Compound	Case	Theory	Remark	Result
Mo(CO)6 adsorbed on Ge(100)-(2×1) with one OH and one H per dimer, all OH on the same side of the row	0.78 intact molecules per nm²	ωB97M-V//r²SCAN+rVV10	not checked against measurements	adsorption energy (negative if bound) -0.66 eV
TaCl$_{5}$ on GaN(0001) with the top Ga atoms 75% NH$_{2}$- and 25% NH$_{3}$-covered	coverage 0.95 × 10¹⁴ cm⁻², molecular state	HSE06-D3//r²SCAN+rVV10	not checked against measurements; the slab has an unscreened polarization field	adsorption energy (negative if bound) -0.82 eV
SiH2(NEt2)2 adsorbed on fluorinated bixbyite In2O3(111), with 3.4 bridging F per nm²	coverage 0.56 per nm², intact	rev-vdW-DF2//r²SCAN+rVV10	not checked against measurements; at best metastable, as a reacted form is lower in r2SCAN+rVV10; a bond of the surface opens	adsorption energy (negative if bound) -1.47 eV
CH$_{3}$* on Si-terminated tetragonal WSi$_{2}$(112) with Br* preadsorbed at 6.4 nm⁻²	slab area 1.24 × 10⁻¹⁴ cm² per cell	rev-vdW-DF2	this method missed its lab check on clean surfaces; the surface itself rearranges; the layer rearranges into a higher form than its reference, and a lower one may exist; the layer has a lower arrangement that the search missed	adsorption energy (negative if bound) -2.03 eV; change in adsorption energy from the clean surface (positive if weaker) 0.87 eV
Si$_{2}$H$_{6}$ adsorbed on the Mo(110) surface with 2.3 preadsorbed Cp ligands per nm²	slab area 1.75 × 10⁻¹⁴ cm² per cell	r²SCAN+rVV10//rev-vdW-DF2	the same calculation in rev-vdW-DF2 missed its lab check on clean surfaces; an adsorbed state may be short-lived; it may split as it lands	adsorption energy (negative if bound) -0.43 eV
MoH2Cp2 adsorbed on Si-terminated tetragonal MoSi2(112) precovered with 3.0 (Cp) per nm²	slab area 1.65 × 10⁻¹⁴ cm² per cell	RPBE//rev-vdW-DF2	the same calculation in rev-vdW-DF2 missed its lab check on clean surfaces; the search may have missed a lower arrangement of the layer	adsorption energy (negative if bound) 1.31 eV
SiH$_{2}$Cl$_{2}$ adsorption complex on an isolated two-dimensional MoSe$_{2}$ single layer	coverage 0.66 × 10¹⁴ cm⁻², molecular state	HSE06-D3//r²SCAN+rVV10	not checked against measurements	adsorption energy (negative if bound) -0.54 eV
ZrCp(NMe2)3 adsorbed on amorphous HfO2 with 6.7 F per nm²	coverage 0.84 per nm², intact	HSE06-D3//r²SCAN+rVV10	not checked against measurements; one small patch, and a learned potential made the glass; the surface is metastable, as it has a lower form	adsorption energy (negative if bound) -2.58 eV
atomically adsorbed chlorine on O-covered Mo$_{3}$Si(110) (Si-terminated, initial O coverage 5.9 per nm²)	slab area 1.35 × 10⁻¹⁴ cm² per cell	rev-vdW-DF2	this method missed its lab check on clean surfaces	adsorption energy (negative if bound) -3.39 eV; change in adsorption energy from the clean surface (positive if weaker) -0.04 eV
GeH$_{4}$ on fluorinated TiO$_{2}$(101) (anatase) carrying 5.2 terminal F and 5.2 bridging F per square nanometre	coverage 0.86 × 10¹⁴ cm⁻², molecular state	ωB97M-V//r²SCAN+rVV10	not checked against measurements	adsorption energy (negative if bound) -0.20 eV
N$_{2}$O on the (0001) surface of ruthenium precovered with 2.9 CH$_{2}$CHCH$_{2}$ species per nm²	slab area 1.02 × 10⁻¹⁴ cm² per cell	rev-vdW-DF2	this method missed its lab check on clean surfaces	adsorption energy (negative if bound) -1.56 eV
ZnEt2 adsorbed on hydroxylated α-Al2O3(0001), with 5.1 terminal OH and 5.1 bridging OH per nm²	coverage 0.73 × 10¹⁴ cm⁻², molecular state	r²SCAN+rVV10	not checked against measurements	adsorption energy (negative if bound) -0.78 eV
RuCp2 adsorbed on AlN(0001), with OH on three in four of the top Al atoms and H2O on the rest	coverage 1.00 per nm², intact	r²SCAN+rVV10	not checked against measurements; the slab has an unscreened polarization field; the surface is metastable, as it has a lower form; a bond of the surface opens	adsorption energy (negative if bound) -0.57 eV
SiH3(NMe2) adsorbed on α-cristobalite SiO2(101) with 4.9 Si-H per nm²	coverage 0.61 × 10¹⁴ cm⁻², molecular state	HSE06-D3//r²SCAN+rVV10	not checked against measurements	adsorption energy (negative if bound) -0.43 eV
Ni(tmeda)Cl2 adsorbed on Al-terminated NiAl(100)	tmeda: tetramethylethylenediamine	rev-vdW-DF2	this method missed its lab check; some starts fell apart, so it may be short-lived	adsorption energy (negative if bound) -5.21 eV; formation energy (against Ni(s), CH4(g), NH3(g), HCl(g) and H2(g)) -0.11 eV
Rh(C$_{2}$H$_{4}$)$_{2}$(C5H7O2) on NH-precovered Rh(211) (7.9 NH per nm²)	1.78 nm² cell, acac: acetylacetonate	rev-vdW-DF2	this method missed its lab check on clean surfaces	adsorption energy (negative if bound) -1.24 eV
adsorbed CH$_{3}$C(CH$_{2}$)CH$_{3}$ on θ-CuAl$_{2}$(101) with mixed Al/Cu termination	-	RPBE//rev-vdW-DF2	the same calculation in rev-vdW-DF2 missed its lab check	adsorption energy (negative if bound) 0.16 eV; formation energy (against CH4(g) and H2(g)) 3.83 eV
C$_{6}$H$_{6}$ on Ru/Si-terminated RuSi(110) (CsCl type) with 14.4 Si/nm² precoverage	slab area 0.97 × 10⁻¹⁴ cm² per cell	RPBE//rev-vdW-DF2	the same calculation in rev-vdW-DF2 missed its lab check on clean surfaces	adsorption energy (negative if bound) 0.26 eV
HNMe2 adsorbed on GaAs(100)-(2×2), ending in As dimers with one H each	coverage 0.78 × 10¹⁴ cm⁻², molecular state	ωB97M-V//r²SCAN+rVV10	not checked against measurements	adsorption energy (negative if bound) -0.54 eV
O3 adsorbed on Ir(211) precovered with 9.1 O per nm²	1.09 nm² cell	r²SCAN+rVV10//rev-vdW-DF2	the same calculation in rev-vdW-DF2 missed its lab check on clean surfaces; the layer rearranges into a higher form than its reference, and a lower one may exist; an adsorbed state may be short-lived; it may split as it lands; the layer has a lower arrangement that the search missed; the search may have missed a lower arrangement of the layer	adsorption energy (negative if bound) -1.61 eV
SiCl$_{4}$ on NbSi$_{2}$(10$\bar{1}$2) with Si termination and an F precoverage of 16.3 per nm²	slab area 1.53 × 10⁻¹⁴ cm² per cell	r²SCAN+rVV10//rev-vdW-DF2	the same calculation in rev-vdW-DF2 missed its lab check on clean surfaces; the surface itself rearranges; the layer rearranges into a lower form than its reference; the layer has a lower arrangement that the search missed; may include a further rebuilding of the surface	adsorption energy (negative if bound) -0.37 eV; change in adsorption energy from the clean surface (positive if weaker) 0.05 eV
Al(N(CH$_{3}$)$_{2}$)2Cl adsorbed on Al-terminated D0₂₃-ZrAl$_{3}$(110)	-	r²SCAN+rVV10//rev-vdW-DF2	the same calculation in rev-vdW-DF2 missed its lab check	adsorption energy (negative if bound) -3.19 eV; formation energy (against Al(s), CH4(g), NH3(g), HCl(g) and H2(g)) -0.55 eV
CH$_{4}$/monoclinic ZrO$_{2}$(001) adsorption system, bare surface	coverage 0.93 × 10¹⁴ cm⁻², molecular state	HSE06-D3//r²SCAN+rVV10	the surface is metastable, as it has a lower form	adsorption energy (negative if bound) -0.28 eV
TaI$_{5}$* on Si-terminated TaSi$_{2}$(10$\bar{1}$2) precovered by N(CH$_{3}$)$_{2}$* at 3.9 nm⁻²	slab area 1.53 × 10⁻¹⁴ cm² per cell	r²SCAN+rVV10//rev-vdW-DF2	the same calculation in rev-vdW-DF2 missed its lab check on clean surfaces; an adsorbed state may be short-lived; it may split as it lands	adsorption energy (negative if bound) -0.96 eV
HCHO adsorbed on Al/Cu-terminated η2-CuAl(001) (axes b < c < a)	-	r²SCAN+rVV10//rev-vdW-DF2	the same calculation in rev-vdW-DF2 missed its lab check	adsorption energy (negative if bound) -2.23 eV; formation energy (against CH4(g), H2O(g) and H2(g)) 0.38 eV
hexafluoroacetylacetone (enol) adsorbed on fluorinated rutile SnO2(110), with 4.7 terminal F and 4.7 bridging F per nm²	coverage 0.78 × 10¹⁴ cm⁻², molecular state	HSE06-D3//r²SCAN+rVV10	not checked against measurements; the gap nearly closes, so it's sensitive to the cell and method; depends on the slab's thickness	adsorption energy (negative if bound) -0.54 eV
HCOOH adsorbed on Cl-terminated Si(111), with one Cl on each top Si atom	coverage 0.87 × 10¹⁴ cm⁻², molecular state	RPBE-D3//r²SCAN+rVV10	not checked against measurements	adsorption energy (negative if bound) -0.19 eV
Al(C$_{2}$H$_{5}$)$_{3}$* on Al/Co-terminated CoAl(110) precovered with 4.4 CO/nm²	slab area 0.91 × 10⁻¹⁴ cm² per cell	r²SCAN+rVV10//rev-vdW-DF2	the same calculation in rev-vdW-DF2 missed its lab check on clean surfaces; a bond is so stretched that an adsorbate may be little more than its pieces; a pose with a barely broken bond is lower; an adsorbed state may be short-lived; it may split as it lands; the slab's lower magnetic state isn't used	adsorption energy (negative if bound) -1.77 eV; change in adsorption energy from the clean surface (positive if weaker) 0.12 eV
Co(acac)3 adsorbed on Co/Si-terminated CoSi(100) precovered with 14.1 Si per nm²	1.56 nm² cell, acac: acetylacetonate	rev-vdW-DF2	this method missed its lab check on clean surfaces; the surface itself rearranges	adsorption energy (negative if bound) -0.82 eV; change in adsorption energy from the clean surface (positive if weaker) 1.34 eV
AlEt3 adsorbed on bare MgO(100)	coverage 0.71 × 10¹⁴ cm⁻², molecular state	rev-vdW-DF2//r²SCAN+rVV10	not checked against measurements; counts from the monomer, though the vapour can be largely dimers	adsorption energy (negative if bound) -1.72 eV
Si$_{2}$Cl$_{6}$* on Ni/Si-terminated NiSi(111) precovered with 2.6 PF$_{3}$/nm²	slab area 1.16 × 10⁻¹⁴ cm² per cell	optB88-vdW//rev-vdW-DF2	the same calculation in rev-vdW-DF2 missed its lab check on clean surfaces	adsorption energy (negative if bound) -0.67 eV; change in adsorption energy from the clean surface (positive if weaker) 0.03 eV
hexafluoroacetylacetone (enol) adsorbed on fluorinated bixbyite Y2O3(111), with 3.1 bridging F per nm²	coverage 0.52 × 10¹⁴ cm⁻², molecular state	ωB97M-V//r²SCAN+rVV10	not checked against measurements; at best metastable, as a reacted form is lower in r2SCAN+rVV10	adsorption energy (negative if bound) -2.78 eV